Simulation summary

The reaction HfCl4 → HfCl3* + Cl* at a full inhibitor layer of butanethiol (bound by BuSH → C4H9S* + ½ H2; 5.7 per nm²), less one molecule per cell, on Ru(0001)-(2×2)-O (0.25 ML, hcp sites) (slab cell with a surface area of 1.76 nm²) was studied in optB88-vdW//r2SCAN+rVV10 (remark: not checked against measurements; the inhibitors move aside, over an unknown barrier; the reference layer relaxed to a lower form), where its reaction energy from the separated reactants to the adsorbed products equals -0.40 eV.
The reaction [C2H5O]* + MoF6 → F* + [C2H5O]MoF5 at a full inhibitor layer of ethanol (bound by EtOH → C2H5O* + ½ H2; 6.7 per nm²) on bare TiN(100) surface (10 Pa gas pressure, 1.78 nm² cell) was studied in transition-state theory on r2SCAN+rVV10 (remark: not checked against measurements; each molecule is taken to wait as the bound ion; from a constrained structure, not a true saddle; the top may be a constrained point on the way into the layer; with estimated vibrations), where its log10 of the reaction probability at 400 °C equals -1.0.
Trichloro(cyclopentadienyl)hafnium adsorbed on a full inhibitor layer of acetic acid (bound by AcOH + OH* → C2H3O2* + H2O; 6.7 per nm²), less one molecule per cell, on non-crystalline HfO2 with 6.7 surface OH groups per square nanometer (slab cell with a surface area of 1.19 nm²) was studied in transition-state theory on rev-vdW-DF2//r2SCAN+rVV10 (remark: not checked against measurements; one patch of a glass that a learned potential made; with estimated vibrations), where its Arrhenius activation energy for molecular desorption (250 °C) equals 0.99 eV, its 150 °C rate constant for desorption as the intact molecule, as log10(k/s⁻¹) equals 6.9, its 250 °C rate constant for desorption as the intact molecule, as log10(k/s⁻¹) equals 9.2 and its 350 °C rate constant for desorption as the intact molecule, as log10(k/s⁻¹) equals 10.7.
The reaction C10H23Si* + H2 → C10H24Si + H* at a full inhibitor layer of (dimethylamino)dimethyl(octyl)silane (bound by SiMe2(nOct)(NMe2) + H* → SiC10H23* + C2H7N; 2.8 per nm²) on non-crystalline SiO2 with 4.1 surface OH groups per square nanometer (slab cell with a surface area of 1.45 nm²) was studied in HSE06-D3(BJ)//r2SCAN+rVV10 (remark: r2SCAN+rVV10 missed its lab check on layers' densities and losses; crowded by its periodic images; one patch of a glass that a learned potential made; the reference surface relaxed to a lower form; the slab has a lower form), where its energy barrier with respect to the adsorbed state equals 2.46 eV and its saddle-point energy relative to the isolated reactants equals 2.43 eV.
Tricarbonyl(cycloheptatriene)molybdenum adsorbed on a full inhibitor layer of 3-hexyne (bound by hexyne → C6H9* + ½ H2; 3.4 per nm²), less one molecule per cell, on clean W(110) (10 Pa gas pressure, 1.48 nm² cell) was studied in transition-state theory on optB88-vdW//r2SCAN+rVV10 (remark: not checked against measurements; it binds more strongly between the inhibitors; with estimated vibrations), where its log10 θeq of the intact molecule at 250 °C, neglecting reactions equals -6.8.